Ca2MgAu3Al4 in C222, Ge substituting for Al (site 3 of 3), 1 in 12
functional: r2SCAN+D3(BJ)-ATM
energy of substitution: -0.4 eV

SnPd2Ti, (110)-oriented film, about 9 Å thick, with Fe for the outermost Pd
functional: PBEsol
remark: doubtful
nearest-neighbor distance averaged over all atoms: 2.501 Å
thickness d from the bottommost to the topmost atom: 7.095 Å
nearest-neighbour distance from a substitution site to the rest of the slab: 2.281 Å

(110)-oriented YB6 surface in #221, 5.8 Å film
functional: PBEsol
density of states within about 0.2 eV of the Fermi energy: 0.319 states/eV per atom

NbTi2C, (100)-oriented film, about 10 Å thick (on the ordered crystal's own axes), with Hf for the outermost Ti
functional: PBEsol
nearest-neighbor distance averaged over all atoms: 2.231 Å
thickness d from the bottommost to the topmost atom: 8.705 Å
nearest-neighbour distance from a substitution site to the rest of the slab: 2.186 Å

VSe2, Cl_{Se} in a sheet, 1 in 24
functional: LDA
remark: doubtful: the moment doesn't fit the electron count, so bands are partly filled on this k-mesh
total spin moment per cell: 6.596 Bohr magnetons
largest local magnetic moment (spin contribution): 0.605 Bohr magnetons

Ti2Gd2O7 pyrochlore, N_{O} (next to 4 Gd), 1 in 28
functional: r²SCAN
remark: doubtful
energy of substitution: 6.1 eV

Ta2O5 in #65, Ag_{Ta}, 1 in 8
functional: PBEsol
energy of substitution: 13.4 eV

HCuOF in #14, Zn_{Cu}, 1 in 8
functional: HSE06
lattice parameter a: 5.081 Å
cell length b: 6.433 Å
c lattice constant: 5.343 Å
mean dopant–neighbour distance over the 4 closest atoms: 2.049 Å
volume change per atom: 0.495 %

(110)-oriented RhRuNbSc surface in #216, 8.9 Å film
functional: HSE06
remark: doubtful: it includes the strain energy of another functional's geometry
surface energy: 1.7 J m⁻²

MoTa3, (100)-oriented film, about 9 Å thick ({110} on the underlying cubic axes), with W for the outermost Mo
functional: r²SCAN
workfunction: 4.9 eV

AgRh3Sr2Sb4 in #115, V_{Sr}[0], 30-atom cell, from the pure elements
functional: r²SCAN
energy of formation: 3.8 eV

Cu2AgSbSe4 in #121
functional: HSE12s
density of states within about 0.4 eV of the Fermi energy: 0.010 states/eV per atom

(0001)-oriented Sn2Sc6O surface in #164, 20.4 Å film
functional: r2SCAN+D3(BJ)-ATM
workfunction: 3.8 eV

MnO2 in Fd-3m, (001) surface, 4.0 Å film
functional: r²SCAN
remark: not the ground state
largest local magnetic moment (spin contribution): 2.567 Bohr magnetons

TiZrSi2Se2 in #99, Se_{Si}[0], 24-atom cell, from the pure elements
functional: PET-OMat-S (machine-learned potential)
energy of formation: 0.4 eV

MgB4 in Pnma, Pb substituting for B (4-fold site), 1 in 32
functional: HSE06
theoretical maximum gap around the Fermi energy: 0.206 eV
theoretical gap between the highest occupied and lowest unoccupied levels: 0.000 eV

stannite ZnCu2GeTe4, Si_{Te}, 1 in 16
functional: r²SCAN
energy of substitution: 1.8 eV

Co2Hf3Si2Ge in #36
functional: r²SCAN
density of states within about 0.4 eV of the Fermi energy: 0.687 states/eV per atom
mixing enthalpy with respect to Cmcm Hf3Co2Si3 and Cmcm Hf3Co2Ge3: 18.24 meV atom⁻¹

HfMg2O4 in #12
functional: HISS+SOC
theoretical E_gap: 6.3 eV

Pt2Hf2S3Se5 in #8, two-dimensional (2D) nanosheet, 2 layers
functional: r2SCAN+D3(BJ)
remark: doubtful
electron affinity (EA): 5.0 eV

(10-11)-oriented SnGaCu surface in #166, 11.0 Å film
functional: PET-OMAD-S (machine-learned potential)
surface energy: 0.9 J m⁻²

Y2Pt2Bi in P4/mbm
functional: HSE06
remark: doubtful: it includes the strain energy of another functional's geometry
E_form: -1.2 eV atom⁻¹

AlPd4Ca2Ge3 in #115, Pb_{Al}, 1 in 4
functional: SOGGA
density of states within about 0.4 eV of the Fermi energy: 0.515 states/eV per atom

Y6RhIn2 in P-62m, neutral Xe interstitial, 27-atom cell
functional: HSE06
density of states within about 0.4 eV of the Fermi energy: 0.786 states/eV per atom

Hf3Ti3Si4 in Amm2
functional: PET-MAD-S 1.6 (machine-learned potential)
isotropic aggregate VS: 3.364 km s⁻¹
θD^el: 433.9 K

TiNiGe2 in P4/nmm, (100) surface, 7.4 Å film
functional: HSE06
density of states within about 0.2 eV of the Fermi energy: 0.570 states/eV per atom

CaTaIr in P4/nmm, (101) surface, 7.5 Å film
functional: PBEsol
workfunction: 3.7 eV

NaP2SbS6 in #4, As_{S} (site 5 of 6), 1 in 24
functional: r²SCAN
total spin moment per cell: 1 Bohr magnetons
largest local magnetic moment (spin contribution): 0.355 Bohr magnetons

GaFe6 in #166
functional: HISS
theoretical E_gap: 0.0 eV

PtRh2Ir in #123, Mn_{Rh}, 1 in 16
functional: PBEsol
energy of substitution: -0.5 eV

HfSiO4 in I41/amd, Ba substituting for Hf, 1 in 8
functional: optB88-vdW
total spin moment per cell: 2 Bohr magnetons
largest local magnetic moment (spin contribution): 0.185 Bohr magnetons

Y4SiAsS2 in P2/m, In substituting for Si, 1 in 4
functional: HSE06
density of states within about 0.4 eV of the Fermi energy: 0.214 states/eV per atom